DFT results

Compound  Space group  Case  Method  Lowest zone-center optical phonon frequency (negative if imaginary) [cm⁻¹]
FePtNi₂  R3̄m  -  PET-OMat-S (machine-learned potential)  71.50
LiSbTe₂  P3̄m1  -3% [0001] uniaxial strain, lateral dimensions fixed  DFT-PBEsol  72.42